HISS gives GaCuSi2P4 (No. 82) a computed Eg (HISS) of 1.92 eV and an offset of the lowest direct gap above the band gap calculated with HISS of 0.00 eV.
HISS predicts that the zinc beryllium sulfide Zn3Be10S13 (No. 173) has a computed Eg (HISS) of 5.27 eV and an offset of the lowest direct gap above the band gap calculated with HISS of 0.24 eV.
HISS gives Sr4SiP4 (P-43n) a computed Eg (HISS) of 2.29 eV and an offset of the lowest direct gap above the band gap calculated with HISS of 0.00 eV.
HISS predicts that MgB16N16 (No. 160) has a computed Eg (HISS) of 2.93 eV and an offset of the lowest direct gap above the band gap calculated with HISS of 1.52 eV.
HISS predicts that Ga3BO6 (No. 62) has a computed Eg (HISS) of 6.23 eV and an offset of the lowest direct gap above the band gap calculated with HISS of 0.06 eV.
HISS predicts that boron nitride (No. 160) has a computed Eg (HISS) of 7.44 eV and an offset of the lowest direct gap above the band gap calculated with HISS of 2.50 eV. In the lab, BN (hexagonal, P63/mmc) shows a band gap of 5.9 eV.
HISS predicts that gallium(III) fluoride (No. 167) has a computed Eg (HISS) of 9.21 eV and an offset of the lowest direct gap above the band gap calculated with HISS of 0.07 eV. Measurements on it find a band gap of 9.8 eV.
HISS gives CuSi2P3 (No. 9) a computed Eg (HISS) of 1.27 eV and an offset of the lowest direct gap above the band gap calculated with HISS of 0.00 eV.
HISS gives HfZn4Lu2O4S5 (No. 21) a computed Eg (HISS) of 4.18 eV and an offset of the lowest direct gap above the band gap calculated with HISS of 0.00 eV.
HISS predicts that Cd2Na3SbO6 (No. 15) has a computed Eg (HISS) of 4.10 eV and an offset of the lowest direct gap above the band gap calculated with HISS of 0.06 eV.
HISS predicts that MgAs2O6 (No. 136) has a computed Eg (HISS) of 3.83 eV and an offset of the lowest direct gap above the band gap calculated with HISS of 0.00 eV.
HISS gives ZrLuBa2HO5 (No. 8) a computed Eg (HISS) of 5.72 eV and an offset of the lowest direct gap above the band gap calculated with HISS of 0.36 eV.